First-principles data

At the SCAN+rVV10 level, NbTa6W2 (space group Immm, #71) shows a computed band gap of 0.00 eV.
At the BEEF-vdW level, the LaYAgCu(1 1 0) surface (space group P4mm, #99) (10.0 Å slab) shows a computed band gap of 0.00 eV.